Calculated properties

Formula; Space group; System; Functional; Conduction band minimum below the vacuum level [eV]
K5AuI4; I4/mmm; (001) facet, 17.3 Å slab; HSEsol; 2.08
orthorhombic LuFeO3; Pnma; (001) surface, 10.1 Å film; r²SCAN; 3.89
TiMoS4; Cm; two-dimensional crystal, 2L; LDA; 6.24
ordered Rb0.5Na0.5PbAs; P3m1; (11-20) facet, 10.7 Å slab; r²SCAN+rVV10; 3.02
4H-SiC; P63mc; (10-10) facet, film thickness: 8.0 Å, termination: H; PBEsol; 2.37
ordered In0.8Al0.2P0.4Sb0.6; Cm; (010) facet, 8.7 Å slab; PBEsol; 3.95
BeZn3S2Se2; R3m; (11-20) facet, 5.7 Å slab; r²SCAN+D3(BJ)-ATM; 3.55
ZrReS4; -; Ta substituting for Re in a sheet, 1 in 6; PBEsol; 5.67